SrPdBi2O6 in #146 | r²SCAN+D3(BJ)-ATM | formation energy -1.4 eV per atom
Eu2Au4ZnGaIn2 in C222 | MACE-MPA-0 (machine-learned potential) (remark: without LO-TO splitting) | highest zone-center phonon frequency 157 cm⁻¹